| formula | case | theory | remark | suppression of the phonon thermal conductivity at 300 K [%] | additional thermal resistivity at 300 K [m K/kW] |
|---|---|---|---|---|---|
| zinc-blende silicon carbide | substitutional lithium impurity at the silicon site, defect charge -1, spin moment 2 μ_B, concentration 1·10²⁰ cm⁻³, neglecting scattering by free electrons and holes | PBEsol (partly with r2SCAN force constants) + T-matrix and Boltzmann transport | the same calculation in r2SCAN missed its lab check on dopants that give free carriers; the defect's scattering is probably a little low; leaves out scattering by the defect's spin or reorientation; may not be converged in the phonon mesh; rough, as its electronic state depends on the k-points; sensitive to a small gap between the defect's levels | 55 | 2.5 |